{"compound": "InAuZrTe3", "space_group": "P-1", "method": "hybrid DFT (HSE06)", "computed energy separation between the highest filled and lowest empty states [eV]": 0.027}
{"compound": "A15 V3Ge", "space_group": "Pm-3n", "system": "Cd substituting for Ge, 1 in 8", "method": "MACE-MPA-0 (machine-learned potential)", "ΔE_sub [eV]": 2.64}
{"compound": "CaIn3Pd4Sr2", "space_group": "P-4m2", "system": "neutral vacant palladium site (Va_Pd) (site 2 of 3), relative to the pure elements, supercell of 30 atoms", "method": "DFT-PBEsol", "remark": "doubtful: it relaxed to a cell whose proportions differ from the given one's by over 8%", "E_form [eV]": 0.86}
{"compound": "BiGaTeO6", "space_group": "P312", "system": "Al substituting for Ga, 1 in 6", "method": "r²SCAN+D3(BJ)", "ΔE_sub [eV]": -3.09}
{"compound": "CdPb2S3", "space_group": "Immm", "method": "LAK", "remark": "doubtful", "electron effective mass m* [m₀]": 0.28}
{"compound": "AlAs4GaSr3", "space_group": "Cm", "method": "PET-OMat-S (machine-learned potential)", "incompressibility [GPa]": 35}
{"compound": "LaBiO3", "space_group": "P21/c", "system": "(010) surface, 6.3 Å film", "method": "DFT (r2SCAN)", "ionisation energy [eV]": 5.07}
{"compound": "PbPd2Sc2", "space_group": "P4/mbm", "method": "HSEsol+SOC", "computed bandgap [eV]": 0.00}